First-principles data

According to r2SCAN+rVV10, K2 Te3 Zr1 [Cmc2$_1$] has a depth of the polar well of 3.8 meV per atom and a barrier to reversing the polarisation of 3.8 meV per atom.
According to r2SCAN, an upper bound, Li2ZrTeO6 [R3] has a depth of the polar well of 2.5 meV per atom and a barrier to reversing the polarisation of 5.2 meV per atom.
According to r2SCAN+rVV10, an upper bound, Au3 Br1 Rb4 Se3 [P$\bar{6}$m2] has a depth of the polar well of 0.0 meV per atom and a barrier to reversing the polarisation of 0.0 meV per atom.
At the r2SCAN+rVV10, an upper bound level, F5 K5 O6 Ti3 [P2$_1$/m] shows a depth of the polar well of 0.0 meV per atom and a barrier to reversing the polarisation of 0.0 meV per atom.
At the r2SCAN+U level, elpasolite Rb$_2$KFeF$_6$ shows a depth of the polar well of 0.0 meV per atom and a barrier to reversing the polarisation of 0.0 meV per atom.
According to r2SCAN meta-GGA, Bi1 O3 Zn1 [R3] has a depth of the polar well of 3.1 meV per atom and a barrier to reversing the polarisation of 28.7 meV per atom.